Computed values

1. Au1 Cs2 Cu1 Se2 [C2/m]: r²SCAN lowest zone-centre optic mode frequency (negative when imaginary) 23.65 cm^-1, orientationally averaged electronic relative permittivity εr,∞ 4.244, zero-frequency electronic refractive index (directional average) 2.060
2. ordered Mg0.6Zn0.4Se [I-4m2], uniaxial ε_[110] = +3%, ε⊥ = 0: r²SCAN lowest zone-centre optic mode frequency (negative when imaginary) 51.63 cm^-1, orientationally averaged electronic relative permittivity εr,∞ 5.012, zero-frequency electronic refractive index (directional average) 2.239
3. alpha-PbO, uniaxial ε_[100] = +1.6%, ε⊥ = 0: rVV10 lowest zone-centre optic mode frequency (negative when imaginary) 80.06 cm^-1
4. Sr2CdO3 [I4/mmm]: LDA lowest zone-centre optic mode frequency (negative when imaginary) 82.08 cm^-1
5. Ge1 O1 [Imm2], at 4 GPa: r2SCAN+rVV10 lowest zone-centre optic mode frequency (negative when imaginary) 133.3 cm^-1
6. C1 Nb1 Sn1 Ti1 [P-3m1]: PET-OMat-S (machine-learned potential) lowest zone-centre optic mode frequency (negative when imaginary) 72.72 cm^-1
7. ordered Ta0.75Nb0.25Te2 [R-3m]: HSE06+D3(BJ) lowest zone-centre optic mode frequency (negative when imaginary) 73.80 cm^-1
8. B4 V3 [Immm], cell parameters taken from Mo3B4: SevenNet-l3i5 (machine-learned potential) lowest zone-centre optic mode frequency (negative when imaginary) 144.3 cm^-1
9. Y3Au2Zn [P4/mmm]: PBEsol lowest zone-centre optic mode frequency (negative when imaginary) 50.01 cm^-1
10. Cu2 Ga1 O4 Sc1 [P-3m1]: PBEsol lowest zone-centre optic mode frequency (negative when imaginary) 51.03 cm^-1, orientationally averaged electronic relative permittivity εr,∞ 6.141, zero-frequency electronic refractive index (directional average) 2.478
11. ordered Hf0.25Zr0.75Cl2 [R3m]: SevenNet-0+D3(BJ) (machine-learned potential) lowest zone-centre optic mode frequency (negative when imaginary) 43.65 cm^-1
12. Br6 Ca1 Sn2 [R-3m]: rVV10 lowest zone-centre optic mode frequency (negative when imaginary) 18.68 cm^-1